First-principles data

Formula, Symmetry, Case, Functional, Remark, Result
B2 PdAl, Pm-3m, "Zr substituting for Pd, 1 in 16", hybrid DFT (HSE06), doubtful, energy of substitution 2.46 eV
IrRh2Pt, P4/mmm, "Au substituting for Rh, 1 in 16", r2SCAN-L, doubtful: it includes the strain energy of another functional's geometry, energy of substitution 0.93 eV
tetragonal double perovskite AgAuCl₆Cs₂, -, "F_Cl (next to 1 Ag), site fraction 1/24", SevenNet-0 (machine-learned potential), -, energy of substitution -0.94 eV
In₄NP₃, -, "(112̄0) surface slab, thickness of about 10 Å, with substitution of the outermost P by As", HISS, -, calculated lowest direct bandgap 1.553 eV
IrCo, R-3m, "(10-11) surface, 6.8 Å film", PBEsol+DMFT, -, calculated E_gap 0.00 eV
tetragonal vanadium disilicide (VSi₂), I4/mmm, "neutral vanadium on the silicon site, 27-atom supercell", DFT (PBEsol), -, density of states within about 0.4 eV of the Fermi energy 0.490 states/eV per atom
tetragonal AlCaPdSi₂, I4̄m2, "Va_Pd⁰, 45-atom supercell", SCAN+rVV10, -, density of states within about 0.4 eV of the Fermi energy 0.208 states/eV per atom
Re2SSe3, P-1, "sheet, 1 layer", r2SCAN+D3(BJ), -, cleavage energy Ecl 0.42 J/m²
triclinic Cs₂Hg₃I₈, P1, "Br_I (site 4 of 5), site fraction 1/16", DFT-LDA, -, calculated widest DOS gap near the Fermi level EF 1.540 eV; calculated occupied-unoccupied gap 1.540 eV
tetragonal AlPt₆Sc, P4/mmm, "Ag_Pt (next to 4 Al and 8 Pt), site fraction 1/24", SOGGA, -, energy of substitution 0.71 eV
monoclinic Al₅As₇In₃P, Cm, "Pᵢ⁰, 48 atoms per supercell, pure elements as reference", hybrid DFT (HSE06), doubtful: it includes the strain energy of another functional's geometry, defect formation energy 2.77 eV
orthorhombic Ba₂CuO₃, Immm, "Sb_Cu, site fraction 1/5", r2SCAN+D4, -, energy of substitution -0.62 eV
A15 Mo3Sn, Pm-3n, -, BEEF-vdW, -, density of states within about 0.4 eV of the Fermi energy 0.596 states/eV per atom
orthorhombic GeRu₅Sc₆, Immm, "(001) slab, 20.2 Å thick", optPBE-vdW, -, workfunction 4.19 eV
monoclinic AsBi₅Po₆Se₃, Cm, -, HSE06+D3(BJ), -, calculated E_gap 0.25 eV
SnHfGe2O7, C2, "neutral Ge vacancy, 33-atom cell, from the pure elements", DFT (PBEsol), doubtful: two programs disagree under PBEsol, defect formation energy 3.07 eV